Simulation summary

ScTiCuGa (P4mm, tetragonal) by HSE12 → lowest optical phonon at the zone centre (negative if imaginary) 132.0 cm⁻¹
NaO (P63/mmc) by DFT-PBEsol → lowest optical phonon at the zone centre (negative if imaginary) 96.57 cm⁻¹, mean lattice thermal conductivity at 300 K 3.275 W/(m K), lattice thermal conductivity across the c axis at 300 K 3.731 W/(m K), lattice thermal conductivity along the c axis at 300 K 2.363 W/(m K), mean lattice thermal conductivity at 300 K with a single isotope of each element 3.276 W/(m K)
LaIrZn (P-6m2, hexagonal) by DFT-HSE06 → lowest optical phonon at the zone centre (negative if imaginary) 61.71 cm⁻¹
BeZnSn2N4 (I-4) by DFT-PBEsol → lowest optical phonon at the zone centre (negative if imaginary) 150.8 cm⁻¹
AgTl2AsS2 (I-4m2, tetragonal), at 1 GPa by MACE-MPA-0 (machine-learned potential) → lowest optical phonon at the zone centre (negative if imaginary) 19.36 cm⁻¹
YRhAuIn (Pmmm, orthorhombic) by MACE-MPA-0 (machine-learned potential) (remark: doubtful: it relaxed to a cell whose proportions differ from the given one's by over 8%) → lowest optical phonon at the zone centre (negative if imaginary) 48.37 cm⁻¹
RuNi2Al3 (P4/mmm, tetragonal) by PET-OMat-S (machine-learned potential) → lowest optical phonon at the zone centre (negative if imaginary) 128.5 cm⁻¹
indium antimonide (Cmcm, orthorhombic), +1.2% biaxial strain in the (010) plane by SevenNet-0 (machine-learned potential) (remark: doubtful) → lowest optical phonon at the zone centre (negative if imaginary) 12.82 cm⁻¹
W2P3 (P-6m2, hexagonal) by MACE-MPA-0 (machine-learned potential) → lowest optical phonon at the zone centre (negative if imaginary) 85.08 cm⁻¹
Mg4Zn3Ga (P4/mmm, tetragonal) by DFT-PBEsol → lowest optical phonon at the zone centre (negative if imaginary) 70.94 cm⁻¹
CaPt3ZnAl (P2/m, monoclinic) by vdW-DF → lowest optical phonon at the zone centre (negative if imaginary) 50.76 cm⁻¹
IBrCl2 (P-1) by rVV10 → lowest optical phonon at the zone centre (negative if imaginary) 42.66 cm⁻¹
BeIn2SiN4 (I-42m, tetragonal) by DFT-PBEsol → lowest optical phonon at the zone centre (negative if imaginary) 153.2 cm⁻¹, mean electronic relative permittivity 6.327, long-wavelength refractive index (mean over directions) 2.515
Cr2GaB (P6_3/mmc, hexagonal) by PET-OMat-S (machine-learned potential) → lowest optical phonon at the zone centre (negative if imaginary) 98.67 cm⁻¹
Hg2Cu3 (C2/m, monoclinic) by MACE-MPA-0 (machine-learned potential) → lowest optical phonon at the zone centre (negative if imaginary) 46.00 cm⁻¹
BaCuSn2 (R-3m) by DFT-HSE06 → lowest optical phonon at the zone centre (negative if imaginary) 71.65 cm⁻¹